| crystal | symmetry | functional | sizes of spin moments (with spin-orbit coupling, Pu) [μB] |
|---|---|---|---|
| Pu2TeF4 | R-3m, No. 166 | r2SCAN+U | 4.31 |